Simulation summary

With LAK on r2SCAN geometries, we obtain for an In atom (neighbours O at 2.06, 2.09, 2.13, 2.18 and 2.27 Å; nearest metal Ga at 2.95 Å; 5.28 Å from the defect) at an O vacancy holding one H (charge 0; as H on metal; the missing O was bonded to 2 In and 1 Zn; nearest metals In at 1.9 Å, In at 2.2 Å, Zn at 2.4 Å, Ga at 3.4 Å and Ga at 3.6 Å) in amorphous-phase InGaZnO4 (remark: not checked against measurements; a learned potential made the glass; it may ionize in a larger cell; the isotropic part lacks core polarization; this form is never the stable one in HSE06) an isotropic ¹¹⁵In HFCC of 82.0 MHz, a ¹¹⁵In HFCC (smallest-magnitude principal component) of 80.0 MHz, an intermediate-magnitude principal value of the ¹¹⁵In hyperfine tensor of 81.0 MHz and a principal hyperfine parameter Aii of ¹¹⁵In (largest in magnitude) of 85.0 MHz.
Calculations on an In atom (neighbours O at 2.06, 2.10, 2.12, 2.27, 2.32 and 2.58 Å; nearest metal Zn at 2.97 Å; 3.65 Å from the defect) at interstitial H (charge 0; as H on metal; nearest metals Zn at 1.8 Å, Zn at 1.8 Å, Ga at 2.5 Å, Zn at 2.9 Å and Zn at 3.0 Å) in amorphous In-Ga-Zn-O (In:Ga:Zn = 1:1:2) with LAK on r2SCAN geometries (remark: a learned potential made the glass; the structure isn't a minimum in HSE06; the isotropic part lacks core polarization; this form is never the stable one in HSE06) yield an isotropic ¹¹⁵In HFCC of -14.7 MHz, a ¹¹⁵In HFCC (smallest-magnitude principal component) of -14.2 MHz, an intermediate-magnitude principal value of the ¹¹⁵In hyperfine tensor of -14.7 MHz and a principal hyperfine parameter Aii of ¹¹⁵In (largest in magnitude) of -15.2 MHz.
With DFT (r2SCAN), we obtain for an In atom (neighbours O at 2.09, 2.13, 2.14, 2.18, 2.25 and 2.50 Å; nearest metal Ga at 3.04 Å; 3.87 Å from the defect) at an O vacancy (charge +1; the missing O was bonded to 1 In and 2 Ga; nearest metals Ga at 1.8 Å, Ga at 2.1 Å, In at 2.3 Å, In at 3.1 Å and In at 3.5 Å) in amorphous In-Ga oxide (In:Ga = 2:1) (remark: not checked against measurements; a learned potential made the glass; it may ionize in a larger cell; this method's Ga and In couplings were 30 to 70% too small in two measured radicals; the isotropic part lacks core polarization; this form is never the stable one in HSE06) an isotropic ¹¹⁵In HFCC of 53.2 MHz, a ¹¹⁵In HFCC (smallest-magnitude principal component) of 52.9 MHz, an intermediate-magnitude principal value of the ¹¹⁵In hyperfine tensor of 53.3 MHz and a principal hyperfine parameter Aii of ¹¹⁵In (largest in magnitude) of 53.4 MHz.
Calculations on an In atom (neighbours O at 2.08, 2.11, 2.20, 2.20 and 2.32 Å; nearest metal Zn at 3.14 Å; 2.27 Å from the defect) at an O vacancy (charge +1; the missing O was bonded to 2 In and 2 Zn; nearest metals Zn at 2.2 Å, In at 2.2 Å, In at 2.3 Å, Zn at 2.5 Å and Zn at 3.5 Å) in amorphous In-Ga-Zn-O (In:Ga:Zn = 2:1:1) with HSE06 on r2SCAN geometries (remark: not checked against measurements; a learned potential made the glass; it may ionize in a larger cell; this method's Ga and In couplings were 30 to 70% too small in two measured radicals; the isotropic part lacks core polarization; this form is never the stable one in HSE06) yield an isotropic ¹¹⁵In HFCC of 936 MHz, a ¹¹⁵In HFCC (smallest-magnitude principal component) of 906 MHz, an intermediate-magnitude principal value of the ¹¹⁵In hyperfine tensor of 908 MHz and a principal hyperfine parameter Aii of ¹¹⁵In (largest in magnitude) of 993 MHz.